Computed values

titanium hafnium copper germanide TiHfCu₂Ge₄ [P4mm], on the lattice of TiTaCu2Ge4 by r2SCAN-L => density of electronic states g(E) within roughly 0.2 eV on either side of the Fermi level 0.434 states/eV per atom
lutetium aluminum silicide LuAl₂Si₂ [P-3m1], +1.6% biaxial strain in the (0001) plane, other dimensions held by r2SCAN meta-GGA => density of electronic states g(E) within roughly 0.2 eV on either side of the Fermi level 0.274 states/eV per atom, strain energy 6.137 meV per atom, direction-averaged in-plane stress σip (positive for tension) 3.066 GPa